Within HSE06 ΔSCF on r2SCAN+rVV10 geometries, a C atom (bonded to 3 H and C; one of 2 alike) of gaseous hexane (isolated, in vacuum) is found to have a binding energy Eb of the carbon 1s level with respect to the vacuum level on a scale anchored to one measured peak of 290.44 eV and a carbon 1s core-electron binding energy shift (ΔCEBE) from C bonded to 4 H in gaseous CH4 of -0.40 eV.